Simulation summary

We ran r²SCAN+D3(BJ) on Sc2NS (space group P63/mmc) and found that its density of states within about 0.2 eV of the Fermi level is 0.391 states/eV per atom.
When the (10-10) MgLaZn surface (space group P-62m) (d_slab = 6.4 Å) is calculated with r²SCAN+SOC (remark: doubtful), the density of states within about 0.2 eV of the Fermi level is 0.997 states/eV per atom.
When the (11-20) surface of YPt2Ga (space group P63/mmc) (10.8 Å film) is calculated with r²SCAN, the density of states within about 0.2 eV of the Fermi level is 0.445 states/eV per atom.
We ran GGA-PBEsol on a (0001) thin film of rhodium (Rh) (thickness ≈ 13 Å, Ru substituted for the outermost Rh) and found that its density of states within about 0.2 eV of the Fermi level is 1.395 states/eV per atom.
When the (110) NbW4 surface (space group C2/m) (d_slab = 4.2 Å) is calculated with r²SCAN+SOC, the density of states within about 0.2 eV of the Fermi level is 0.895 states/eV per atom.
When the (100) BaAg2InSe4 surface (space group I-42m) (d_slab = 7.2 Å) is calculated with GGA-PBEsol, the density of states within about 0.2 eV of the Fermi level is 0.878 states/eV per atom.
When the (11-20) HfZr2NbN4 surface (space group R3m) (d_slab = 6.4 Å) is calculated with HSE, the density of states within about 0.2 eV of the Fermi level is 0.357 states/eV per atom.
We ran HSE on UFe2CSi (space group Cmcm) and found that its density of states within about 0.2 eV of the Fermi level is 0.215 states/eV per atom, its spin polarisation near the Fermi level is -69.52 % and its largest spin moment on one atom is 1.533 μB.
We ran GGA-PBEsol on PdNi (space group P3m1) and found that its density of states within about 0.2 eV of the Fermi level is 1.653 states/eV per atom, its mean Fermi velocity is 2.250 10⁵ m/s, its spin polarisation near the Fermi level is -68.97 %, its shear modulus (Hill average) is 75.40 GPa, its Young's modulus (Hill average) is 201.9 GPa and its elastic constant C11 is 325.3 GPa.
We ran r²SCAN on the (100) MoCr4 surface (space group I4/m) (d_slab = 16.1 Å) and found that its density of states within about 0.2 eV of the Fermi level is 0.789 states/eV per atom.
We ran GGA-PBEsol on the (001) Hf2Au8Zn surface (space group Immm) (d_slab = 12.7 Å) and found that its density of states within about 0.2 eV of the Fermi level is 0.388 states/eV per atom.
We ran r²SCAN+rVV10 on the (100) AuCu2NiSn2 surface (space group C2/m) (d_slab = 13.0 Å) and found that its density of states within about 0.2 eV of the Fermi level is 0.394 states/eV per atom.
We ran BLYP on a (101) thin film of Nb2Co (thickness ≈ 10 Å, Ni substituted for the outermost Co) and found that its density of states within about 0.2 eV of the Fermi level is 1.203 states/eV per atom.
We ran v2-sregTM on the (110) surface of HfZrMoZn (space group F-43m) (9.3 Å film) and found that its density of states within about 0.2 eV of the Fermi level is 0.913 states/eV per atom.
When the (110) MoNi2Cu surface (space group P4/mmm) (d_slab = 7.3 Å) is calculated with mBEEF (remark: doubtful), the density of states within about 0.2 eV of the Fermi level is 0.783 states/eV per atom.
We ran HSE on the (110) V4CrMn surface (space group P4/mmm) (d_slab = 6.1 Å) and found that its density of states within about 0.2 eV of the Fermi level is 0.888 states/eV per atom.